| compound | system | functional | remark | shortest edge of the pseudocubic cell [Å] | middle edge of the pseudocubic cell [Å] | longest edge of the pseudocubic cell [Å] |
|---|---|---|---|---|---|---|
| P21/c Hf0.5Zr0.5O2 with 6.25% of the cations replaced by Tb, charge-balanced by O vacancies at 1.56% site concentration | zero external stress, random alloy modelled by one Hf15Zr15Tb2O63 SQS | DFT-r2SCAN | not checked against measurements | 5.171 | 5.212 | 5.341 |
| t-HfO2 (space group P42/nmc) co-doped with 6.25% Y and 3.12% Ce on cation sites plus 1.56% compensating V_O per O site | zero external stress, random alloy modelled by one Hf29Y2CeO63 SQS | DFT-HSE06 | not checked against measurements; the tetragonal cell is distorted, and is tetragonal only on average | 5.108 | 5.112 | 5.175 |
| monoclinic (P21/c) ZrO2 with Y on 6.25% of the cation sites and W on 3.12% of the cation sites | stress-free, one quasi-random Zr29Y2WO64 cell | DFT-r2SCAN | not checked against measurements | 5.164 | 5.233 | 5.342 |
| aluminum- and fluorine-doped Hf0.5Zr0.5O2 in the nonpolar Pbcn o-phase (6.25% of cation sites and 3.12% of anion sites, respectively) | zero external stress, random alloy modelled by one Hf15Zr15Al2O62F2 SQS | r²SCAN+rVV10 | not checked against measurements | 4.934 | 5.165 | 5.634 |
| antipolar orthorhombic (Pbca) ZrO2 doped with 6.25 cat.% Ca, charge-compensated by oxygen vacancies on 3.12% of the O sites | epitaxially strained to the (001) plane of the polar phase at +2% biaxial strain, in its own lowest-energy orientation, single Zr30Ca2O62 SQS | DFT-PBEsol | not checked against measurements | 4.974 | 5.180 | 5.310 |